{"formula": "Al(CH3)2 adsorbed on Al-terminated γ-TiAl(110) precovered with 8.8 Cl per nm²", "case": "1.37 nm² cell", "xc": "rev-vdW-DF2", "remark": "the surface itself rearranges; the layer rearranges into a lower form than its reference; the search may have missed a lower arrangement of the layer; may include a further rebuilding of the surface; the layer is metastable", "d_max(Al-C) within the adsorbate [Å]": 1.96, "d_C–H of the adsorbed species [Å]": 1.10}